## reaction TiCpCl* → TiCl* + (Cp)* on Si-terminated C54-TiSi2(111)
RPBE//rev-vdW-DF2 results
remark: this method puts whole depositions too far uphill; the surface itself rearranges
reaction energy (each species adsorbed separately): 0.44 eV

## the reaction CH3C(CH)CH3* → CH3C(C)CH3* + H* on Al/Co-terminated CoAl(110)
harmonic transition-state theory on r²SCAN+rVV10//rev-vdW-DF2 results
remark: the same calculation in rev-vdW-DF2 missed its lab check on barriers; the slab's lower magnetic state isn't used
log10 of the backward rate constant in s⁻¹ (300 °C, per site at unit coverages): 4.4